ZnCdS2 in No. 26, N(S), site 2b at 0.5 0.35 0.85 by r²SCAN with HSE06 band edges -> emission width at 300 K (electron capture at charge 0) 0.35 eV
Zr3GeO8 in No. 121, V(O), site 8i at 0.21 0.21 0.41 by DD-RSH-CAM -> emission width at 300 K (hole capture at charge -1) 0.61 eV
AgBaSeF in No. 129, N(Se) by r²SCAN with HSE06 band edges -> emission width at 300 K (hole capture at charge -1) 0.45 eV
GaAgTe2 in No. 122, Ga(Te) by r²SCAN+rVV10 with HSE06 band edges (remark: further charges may be stable) -> emission width at 300 K (electron capture at charge 0) 0.23 eV
Al2Se3 in No. 9, Br(Se), site 4a at 0.14 0.42 0.36 by r²SCAN+rVV10 with HSE06 band edges -> emission width at 300 K (hole capture at charge -1) 0.51 eV
YSi3N5 in No. 19, vanadium dopant on an Y site by r²SCAN with HSE06 band edges (remark: further charges may be stable) -> emission width at 300 K (hole capture at charge -1) 0.57 eV
CuMg2InS4 in I-42m, F on S's site by r²SCAN with HSE06 band edges -> emission width at 300 K (hole capture at charge 0) 0.43 eV
zinc-blende GaAs in F-43m, Sn on As's site by DD-RSH-CAM -> emission width at 300 K (electron capture at charge 0) 0.27 eV
YAG (Y3Al5O12) in Ia-3d, Mg on Y's site by r²SCAN with HSE06 band edges (remark: further charges may be stable) -> emission width at 300 K (electron capture at charge 0) 0.76 eV
MgGa2O4 in P4122, Mg vacancy by r²SCAN with HSE06 band edges -> emission width at 300 K (electron capture at charge -1) 0.70 eV
CuLa3SiSe7 in No. 173, Zr(La) by r²SCAN+rVV10 with HSE06 band edges -> emission width at 300 K (hole capture at charge 0) 0.31 eV
MgSnP2 in I-42d, Sb on Sn's site by r²SCAN with HSE06 band edges -> emission width at 300 K (hole capture at charge 0) 0.29 eV
chalcopyrite GaCuS2 in No. 122, N(S) by r²SCAN with HSE06 band edges (remark: further charges may be stable) -> emission width at 300 K (electron capture at charge 0) 0.22 eV
stannite InZn2CuS4 in No. 121, N(S) by r²SCAN with HSE06 band edges (remark: further charges may be stable) -> emission width at 300 K (electron capture at charge 0) 0.25 eV
monazite-type SrSeO4, Li(Sr) by r²SCAN with HSE06 band edges -> emission width at 300 K (electron capture at charge 0) 0.77 eV
BaTe3 in P-421m, Te vacancy, site 4e at 0.2 0.7 0.5 by r²SCAN+rVV10 with HSE06 band edges (remark: further charges may be stable) -> emission width at 300 K (hole capture at charge -2) 0.37 eV
Al4SiO8 in C2/m, interstitial Si by r²SCAN with HSE06 band edges -> emission width at 300 K (hole capture at charge -1) 0.83 eV
Si2CN4 in No. 41, Sn(C) by DD-RSH-CAM -> emission width at 300 K (electron capture at charge 0) 0.80 eV
SrZnAsF in P4/nmm, Co on Zn's site by r²SCAN with HSE06 band edges -> emission width at 300 K (hole capture at charge -1) 0.29 eV
SnTiBa2O6 in No. 225, Sn(Ba) by r²SCAN with HSE06 band edges (remark: further charges may be stable) -> emission width at 300 K (electron capture at charge +2) 0.73 eV
4H-SiC, Mn(i) by r²SCAN with HSE06 band edges (remark: further charges may be stable) -> emission width at 300 K (electron capture at charge +2) 0.40 eV
Y2Mo4O15 in P21/c, Co on Mo's site, site 4e at 0.12 0.1 0.16 by r²SCAN with HSE06 band edges -> emission width at 300 K (electron capture at charge 0) 0.68 eV
Sr3B2S6 in No. 15, Li(Sr), site 4e at 0 0.02 0.25 by r²SCAN with HSE06 band edges -> emission width at 300 K (electron capture at charge 0) 0.50 eV
Ba3(BO3)As in P63/mmc, Ba vacancy, site 4f at 1/3 2/3 0.6 by r²SCAN with HSE06 band edges (remark: further charges may be stable) -> emission width at 300 K (electron capture at charge -1) 0.32 eV
AgK2As3Se6 in No. 14, V(Ag) by r²SCAN+rVV10 with HSE06 band edges (remark: further charges may be stable) -> emission width at 300 K (electron capture at charge 0) 0.40 eV
cuspidine (Ca4Si2O7F2), Cl(O), site 4e at 0.3 0.54 0.84 by r²SCAN with HSE06 band edges -> emission width at 300 K (hole capture at charge -1) 0.82 eV
pyrochlore-type Sc2Si2O7, V(O), site 48f at 0.43 0.12 0.12 by r²SCAN with HSE06 band edges (remark: further charges may be stable) -> emission width at 300 K (hole capture at charge +1) 0.85 eV
Na2Te2O5 in No. 15, Mg(Na), site 8f at 0.05 0.02 0.41 by r²SCAN with HSE06 band edges -> emission width at 300 K (hole capture at charge 0) 0.79 eV
Sc3YO6 in No. 11, Mg(Y) by r²SCAN with HSE06 band edges -> emission width at 300 K (electron capture at charge 0) 0.66 eV
ZnMg3O4 in No. 65, V(Mg), site 2a at 0 0 0 by r²SCAN with HSE06 band edges -> emission width at 300 K (electron capture at charge -1) 0.63 eV
Bi2Ca2O5 in No. 14, V(Bi) by r²SCAN with HSE06 band edges (remark: By its imaginary polar vibration the perfect crystal would distort at 0 K, and these numbers are for the undistorted form) -> emission width at 300 K (electron capture at charge -2) 0.56 eV
HfGeO4 in No. 88, Ge(i) by r²SCAN with HSE06 band edges (remark: further charges may be stable) -> emission width at 300 K (hole capture at charge 0) 0.76 eV